rhombohedral Bi2TeS2 (R3m, rhombohedral) / r2SCAN meta-GGA / magnetization M 0.00 μB/atom
cubic Zn4TeS3 (P-43m, cubic) / r2SCAN+rVV10 / volume per atom 21.4 Å³/atom
rhombohedral Ti11RhB24 (R-3m, rhombohedral) / r2SCAN meta-GGA / computed bandgap energy 0.00 eV
monoclinic Hg2ZnSe3 (Cc, monoclinic), Si_i defect / r2SCAN+rVV10 / relaxation volume of one Si interstitial 18.5 Å3 / total magnetic moment of the cell with one extra Si atom relative to the pristine cell 0.00 μB
Nb2W3Mo4 (P-3m1) / r2SCAN meta-GGA / magnetization M 0.00 μB/atom
triclinic Ba8LaRh7F40 (P-1, triclinic) / HSE06 hybrid DFT / computed bandgap energy 2.91 eV
hexagonal Y3In (P63/mmc, hexagonal), (30-31) facet / DFT (PBEsol) / γ_surf 1.10 J/m2
Mg2VO3 (P-3m1), (10-12) surface / the study of adsorption in HSE06+D4 (starting from r2SCAN's structures) / energy of adsorption of OH from the D4-corrected HSE06 hybrid functional -1.11 eV
monoclinic Dy5AsS5 (C2/m, monoclinic) / r2SCAN meta-GGA / heat of formation -2.29 eV atom⁻¹
orthorhombic HoTlIn (Cmmm, orthorhombic) / r2SCAN meta-GGA / volume per atom 25.7 Å³/atom
orthorhombic ErAsSe (Pnma, orthorhombic), (100) facet / r2SCAN meta-GGA (remark: 4f levels left out) / ionization potential (IP) 5.83 eV
full-Heusler Co2CrAl, (210) facet / r2SCAN meta-GGA / work function Φ 4.27 eV
trigonal Ir2AlGe2 (P-3m1, trigonal), (0001) facet / r2SCAN meta-GGA / work function Φ 4.81 eV
orthorhombic Gd3Pd5 (Cmcm, orthorhombic) / DFT (PBEsol) / calculated density 10.74 g/cm³ / energy relative to competing phases -10 meV atom⁻¹ / density of states at the Fermi level 0.40 per eV per atom
tetragonal Ta3W2 (I4/mmm, tetragonal), face: (1 1 0) / r2SCAN meta-GGA / surface energy of the most stable (110) termination 2.64 J/m2 / work function of the most stable (110) termination 4.91 eV
ilmenite-type manganese metastannate / r2SCAN+U, quasi-harmonic to first order / r2SCAN+U mean linear CTE at 300 K 7.3 ×10⁻⁶ K⁻¹ / average linear CTE (300–1000 K, r2SCAN+U) 8.6 ×10⁻⁶ K⁻¹ / thermodynamic Grüneisen parameter at 300 K from r2SCAN with a Hubbard U correction 1.24 / αK_T at 300 K from r²SCAN+U 3.32 MPa/K
Zr4N3 (C2/m), interstitial Mn / r2SCAN meta-GGA / binding energy for single-Mn insertion -4.13 eV / relaxation volume of one Mn interstitial 12.7 Å3 / total magnetic moment of the cell with one extra Mn atom relative to the pristine cell 0.00 μB
SnGe4O9 (C2) / r2SCAN meta-GGA / high-frequency dielectric constant ε_∞ (r2SCAN) 3.73
SmPd3S4 (Pm-3n), (211) surface / r2SCAN meta-GGA / γ_surf 0.80 J/m2
tetragonal Ga2SiS (I-42d, tetragonal) / r2SCAN meta-GGA (remark: no self-trapped carrier was found) / self-trapping energy of the hole polaron 0.00 eV
triclinic CuZn4Sn3P16O48 (P1, triclinic) / HSE06 hybrid DFT / computed E_g^dir 2.39 eV
monoclinic hafnium zirconate (HfZrO4) (P21/c, monoclinic) / r2SCAN meta-GGA / high-frequency dielectric constant 4.52 / min ω_opt(Γ) 92 cm⁻¹ / ω_max(Γ) with LO–TO splitting 790 cm⁻¹
MnAl2O4 spinel (Fd-3m) / r2SCAN+U+rVV10 / magnetization M 0.00 μB/atom
triclinic PdSc16W15N48 (P1, triclinic) / r2SCAN meta-GGA / magnetization M 0.00 μB/atom
tetragonal ScPd5Sn (P4/mmm, tetragonal), H_i defect / r2SCAN meta-GGA / binding energy for single-H insertion 0.06 eV / relaxation volume of one H interstitial 1.7 Å3 / total magnetic moment of the cell with one extra H atom relative to the pristine cell 0.00 μB
cubic LuBi3O6 (Ia-3, cubic) / r2SCAN meta-GGA / heat of formation -1.83 eV atom⁻¹
tetragonal Ag2MgGeTe4 (I-4, tetragonal), v_Te× defect / r2SCAN+rVV10 / change in net magnetic moment per vacancy 0.00 μB
orthorhombic SmRhBi (Pnma, orthorhombic) / r2SCAN+rVV10 / heat of formation -0.85 eV atom⁻¹
orthorhombic TlAgTe (Pnma, orthorhombic), (100) facet / r2SCAN meta-GGA / ionization potential (IP) 4.31 eV
tetragonal CaMg8Hg15Cd8S32 (I-4, tetragonal), (100) facet / r2SCAN meta-GGA / γ_surf 0.92 J/m2
tetragonal HfTaN2 (P4/mmm, tetragonal), (110) facet / r2SCAN+rVV10 / work function Φ 2.64 eV
rocksalt calcia, Na_i defect / a hydrogen-like model (on r2SCAN's band mass) (remark: a hydrogen-like estimate) / donor ionisation energy (E_C − E_D) 0.04 eV / depth ΔE of the deepest defect level from the closer of E_c and E_v 0.04 eV